{"compound": "indium phosphide InP", "space_group": "F-43m, cubic", "system": "cleavage along the (111) plane, interlayer spacing 2.56 Å at the cut, In termination on one face and P on the other", "method": "r2SCAN meta-GGA", "dangling-bond density of the as-cut surface [per nm²]": 6.6, "elastic stiffness C′_33 (x′_3 along the plane normal) [GPa]": 129}
{"compound": "gallium nitride GaN", "space_group": "F-43m, cubic", "system": "cleavage along the (110) plane, interlayer spacing 1.59 Å at the cut, mixed Ga/N termination on both faces", "method": "r2SCAN meta-GGA", "dangling-bond density of the as-cut surface [per nm²]": 13.9, "elastic stiffness C′_33 (x′_3 along the plane normal) [GPa]": 377}
{"compound": "zirconium nitride ZrN", "space_group": "Fm-3m, cubic", "system": "cleavage along the (210) plane, interlayer spacing 1.03 Å at the cut, mixed Zr/N termination on both faces", "method": "r2SCAN meta-GGA", "dangling-bond density of the as-cut surface [per nm²]": 25.5, "elastic stiffness C′_33 (x′_3 along the plane normal) [GPa]": 488}